First-principles data

We ran PBEsol on HSE06 geometries on a Ta interstitial in Si (charge +2, spin 3/2, about Td symmetry, nucleus: Si with 4 Si at 2.35 to 2.36 Å, 5.96 Å from the atom with the most spin, mean of 12 alike) (remark: sensitive to the k-mesh; the isotropic part lacks core polarization) and found that its isotropic hyperfine constant a(²⁹Si) is -2.51 MHz and its ²⁹Si anisotropic hyperfine parameter b (with A∥ = a + 2b) is -0.41 MHz.

When a complex of a C antisite on the Si site and a H interstitial in 4H-SiC (4H polytype, charge 0, spin 1/2, on the hexagonal site of Si, about Cs symmetry, nucleus: Si with 4 C at 1.88 to 2.00 Å, 3.19 Å from the atom with the most spin) is calculated with HSE06 (remark: the isotropic part lacks core polarization), the isotropic hyperfine constant a(²⁹Si) is -81.6 MHz and the ²⁹Si anisotropic hyperfine parameter b (with A∥ = a + 2b) is -6.35 MHz.